Calculated properties

Formula & Case & Theory & Remark & Result \\
\hline
O interstitial in an Ru(0001)/amorphous HfO$_{2}$/Ru(0001) stack & 7.5 Å from the electrode's outer plane at interface 1, in the amorphous HfO2, 10.5×10¹³ per cm² & HSE06 & one site in one model; includes another atom's leaving its site; run without spin & charge state at the electrode Fermi level -2 e; electrons donated by the defect to the electrode (Bader) -0.84; distance from the O atom to its nearest bonded neighbour, Hf 2.02 Å; net Bader charge of the O atom -1.35 e \\
vacancy on an O site in an Mo(110)/a-Al$_{2}$O$_{3}$/Mo(110) stack enriched by 6.2 O atoms per square nanometre & 8.2 Å from the electrode's outer plane at interface 1, in the amorphous Al2O3, at a site bonded to 3 Al, 8.9×10¹³ per cm² & r2SCAN & one site in one model; only metastable here & charge state at the electrode Fermi level 0.00 e; electrons donated by the defect to the electrode (Bader) 0.00; minimum Al–Al separation across the vacancy 2.84 Å \\
substitutional N on the O site in the TiN(001)/m-HfO$_{2}$(010)/TiN(001) metal–insulator–metal stack & 7.0 Å from the electrode's outer plane at interface 1, in the monoclinic HfO2, at a site bonded to 3 Hf, 9.4×10¹³ per cm² & LAK & one site in one model & charge state at the electrode Fermi level -1 e; electrons donated by the defect to the electrode (Bader) -0.55; net Bader charge of the N atom -1.80 e \\
N on O's site in a stack of monoclinic HfO2(001) between TaN(001) electrodes & 8.9 Å from the electrode's outer plane at interface 1, in the monoclinic HfO2, at a site bonded to 3 Hf, 7.5×10¹³ per cm² & LAK & one site in one model & charge state at the electrode Fermi level -1 e; electrons donated by the defect to the electrode (Bader) -0.34; net Bader charge of the N atom -1.73 e \\
N on O's site in a stack of orthorhombic Hf0.5Zr0.5O2 between W(001) electrodes with 6.0 more O per nm² & 9.1 Å from the electrode's outer plane at interface 2, in the orthorhombic Hf0.5Zr0.5O2, at a site bonded to 2 Hf + 1 Zr, 7.5×10¹³ per cm² & HSE06 & one site in one model & charge state at the electrode Fermi level -1 e; electrons donated by the defect to the electrode (Bader) -0.43; distance from the N atom to its nearest bonded neighbour, Zr 2.03 Å; net Bader charge of the N atom -1.74 e \\
La at Hf's lattice site in an m-HfO$_{2}$(010) stack between Pt(111) electrodes & 10.5 Å from the electrode's outer plane at interface 2, in the monoclinic HfO2, at a site bonded to 7 O, 9.4×10¹³ per cm² & HSE06 & one site in one model; run without spin & charge state at the electrode Fermi level -1 e; electrons donated by the defect to the electrode (Bader) -0.39; distance from the La atom to its nearest bonded neighbour, O 2.25 Å; net Bader charge of the La atom 2.18 e \\
H on the O site of o-Hf$_{0.5}$Zr$_{0.5}$O$_{2}$ sandwiched between TiN(111) electrodes having 5.6 more O per nm² & 8.0 Å from the electrode's outer plane at interface 1, in the orthorhombic Hf0.5Zr0.5O2, at a site bonded to 2 Hf + 1 Zr, 6.3×10¹³ per cm² & HSE06 & one site in one model; the defect moves or rebonds away from this site; includes another atom's leaving its site; includes a false magnetism of the electrode & charge state at the electrode Fermi level -1 e; electrons donated by the defect to the electrode (Bader) -0.46; distance from the H atom to its nearest bonded neighbour, Zr 2.03 Å; net Bader charge of the H atom -0.53 e \\
interstitial H in a stack of amorphous HfO2 between W(110) electrodes & 8.7 Å from the electrode's outer plane at interface 1, in the amorphous HfO2, 8.8×10¹³ per cm² & LAK & one site in one model & charge state at the electrode Fermi level -1 e; electrons donated by the defect to the electrode (Bader) -0.34; net Bader charge of the H atom -0.58 e \\